Calculated properties

Q: What does r²SCAN+rVV10 give for In₂B₄PSb₅ (P3m1, no. 156) (+0.75% biaxial strain parallel to (0001))?
A: The near-Fermi-level density of states (DOS, window half-width ≈ 0.4 eV) is 0.312 states/eV per atom and the mean biaxial stress (tension positive) is 1.309 GPa.